Simulation summary

clean Cu(110) surface, reaction MoCl5 → MoCl5* (between the inhibitors) at a full inhibitor layer of aniline (bound by aniline → C6H6N* + ½ H2; 3.7 per nm²), 1.08 nm² slab cell, gas phase at 10 Pa by transition-state theory on rev-vdW-DF2//r²SCAN+rVV10 (remark: not checked against measurements; each molecule is taken to wait as the bound ion; from a constrained structure, not a true saddle; the top may be a constrained point on the way into the layer; with estimated vibrations) → log10(k_rev/s⁻¹) at 400 °C 10.9
O-covered TiN(111) (1 ML O in the sites the next N layer would occupy), 1/3 of the O carrying H, reaction O-H* + MoO2(acac)2 → O-MoO2(acac)* + Hacac (MoO2(acac)2 = bis(acetylacetonato)dioxomolybdenum), 1.62 nm² slab cell, gas phase at 10 Pa by transition-state theory on optB88-vdW//r²SCAN+rVV10 (remark: r2SCAN+rVV10 missed its lab check on sticking probabilities; a structure isn't fully relaxed; other bonds change too; the path was followed in a higher electronic state) → log10(k_rev/s⁻¹) at 250 °C 1.6, log10 of the reactive uptake coefficient at 250 °C -5.9
clean Ru(0001) surface, reaction C8H20NSi* → CH2* + C7H18NSi* at a full inhibitor layer of (tert-butyl)(dimethylamino)dimethylsilane (bound by SiMe2(tBu)(NMe2) → SiC8H20N* + ½ H2; 1.9 per nm²), simulation cell cross-section 1.57 nm² by transition-state theory on r²SCAN+rVV10 (remark: this method missed its lab check on layers' densities and losses; other bonds change too; the products may lie far above their lowest places; with estimated vibrations) → log10(k_rev/s⁻¹) at 250 °C 10.3
(0001) facet of wurtzite-type ZnO bearing 5.6 bridging hydroxyl (OH) groups per square nanometer, reaction Ru(tmm)(CO)3 → RuC7H6O3* (in which the surface's O-H bond parts; Ru(tmm)(CO)3 = tricarbonyl(trimethylenemethane)ruthenium) at a full inhibitor layer of (dimethylamino)trimethylsilane (bound by SiMe3(NMe2) + H* → SiC3H9* + C2H7N; 2.8 per nm²), less one molecule per cell,, 1.44 nm² slab cell, gas phase at 10 Pa by transition-state theory on r²SCAN+rVV10 (remark: not checked against measurements; other bonds change too; the polar slab has an unscreened field; with estimated vibrations) → log10(k_rev/s⁻¹) at 250 °C 4.1